DFT results

We ran PBEsol on HSE06 geometries on the carbon vacancy (VC) in 4H-silicon carbide (4H polytype, charge -1, spin 1/2, on the quasi-cubic site of C, about Cs symmetry, nucleus: Si with 4 C at 1.88 to 1.90 Å, 3.11 Å from the atom with the most spin, mean of 2 alike) and found that its spin density integrated over the atom's Voronoi cell is 0.020 electrons.
We ran ωB97M-V//PBE0-D3(BJ) on the gas-phase reaction SiH3(NsBu2) → SiH(NsBu2) + H2 (remark: this method missed its lab check) and found that its enthalpy of activation at 298 K (one step) is 246.4 kJ mol⁻¹, its Gibbs free energy of activation at 298 K and 1 bar (one step) is 249 kJ mol⁻¹, its Gibbs free energy of activation at 500 K and 1 bar (one step) is 249 kJ mol⁻¹ and its Gibbs free energy of activation at 700 K and 1 bar (one step) is 250 kJ mol⁻¹.